Simulation summary

* gaseous Zn(acac), name: (acetylacetonato)zinc: ωB97X-D3(BJ) centre-to-ligand Zn–O distance 1.979 angstrom, oxygen–zinc–oxygen angle 94 °
* first transition state in the aqueous cleavage of the Zn-O bond of Zn(OH)(H2O)2-OZn(OH)(H2O)2 (a cluster model of an oxide of In, Ga, Zn or Sn, such as IGZO or ITO) by H3PO4, 3 further explicit waters, etchant at 1 mol/L, a path on which the metal first binds the new group; at this point: Zn-O forms: B3LYP-D4/C-PCM d(Zn–O) for the bond to the leaving group 1.947 angstrom, imag. freq. (abs. value) 65 cm⁻¹, bond-forming Zn–O distance 2.989 angstrom, entering group–reaction centre–leaving group angle 85 °